trigonal ZrLaSbO6 [#149] was studied in PBEsol, where its bulk modulus B equals 134 GPa.
Within PBEsol, Sc4Pt3 [R-3m] is found to have a bulk modulus B of 122 GPa.
Within PBEsol, CsRbSeF6 [P3m1] is found to have a bulk modulus B of 20 GPa.
Within PET-OMat-S+D3(BJ) (machine-learned potential), tetragonal ordered In0.2Ga0.8As [#119] is found to have a bulk modulus B of 64 GPa.